Task: estimate the DFT (PBE) result for PbCdS2 (space group No. 123) (at 1.5 GPa).
Answer: a 4.044 Å, c 5.712 Å, density 6.823 g/cc, mean nearest-neighbour distance 2.856 Å, distance from cadmium to the closest atom in its first coordination shell 2.856 Å and maximum first-shell Cd–neighbour separation r_max 2.859 Å

Q: What does DFT (PBEsol) give for WFe (space group No. 65) (under uniaxial strain of +2% in the [001] direction)?
A: The a is 3.099 Å, the b-axis lattice constant is 4.184 Å, the c is 4.161 Å, the density is 14.76 g/cc, the mean nearest-neighbour distance is 2.594 Å and the distance from iron to the closest atom in its first coordination shell is 2.594 Å.

Q: What does DFT (PBEsol) give for AgAu3O2 (space group R-3m) (-1.5% biaxial strain in the (0001) plane)?
A: The a is 5.906 Å, the c is 10.21 Å, the density is 11.81 g/cc, the mean nearest-neighbour distance is 2.074 Å, the distance from silver to the closest atom in its first coordination shell is 2.306 Å and the maximum first-shell Ag–neighbour separation r_max is 2.306 Å.

Q: What does rev-vdW-DF2 give for Sn4C3Ge (space group No. 156) (under uniaxial strain of -1.5% in the [0001] direction)?
A: The a is 3.739 Å, the c is 12.50 Å, the density is 6.400 g/cc, the mean nearest-neighbour distance is 2.249 Å, the distance from germanium to the closest atom in its first coordination shell is 2.516 Å and the maximum first-shell Ge–neighbour separation r_max is 2.629 Å.

Task: estimate the DFT (PBEsol) result for Ta3CN2 (space group Pmm2) (-2.4% uniaxial strain along [100]).
Answer: a 2.844 Å, b-axis lattice constant 9.050 Å, c 5.280 Å, density 14.25 g/cc, mean nearest-neighbour distance 2.085 Å and distance from nitrogen to the closest atom in its first coordination shell 2.041 Å

Task: estimate the DFT (PBE) result for Ga2AlAs3 (space group No. 119).
Answer: a 4.066 Å, c 17.21 Å, density 4.568 g/cc and mean nearest-neighbour distance 2.485 Å

Q: What does PBE+U give for SrFe4O7 (space group No. 15)?
A: The a is 13.95 Å, the b-axis lattice constant is 9.479 Å, the c is 5.833 Å and the lattice angle β of the conventional cell is 106.6 degrees.

Task: estimate the DFT (r2SCAN) result for WMo2N3 (space group No. 187) ((11-20)-plane biaxial strain: -1%).
Answer: a 2.833 Å, c 16.98 Å, density 11.66 g/cc, mean nearest-neighbour distance 2.157 Å, distance from molybdenum to the closest atom in its first coordination shell 2.153 Å and maximum first-shell Mo–neighbour separation r_max 2.189 Å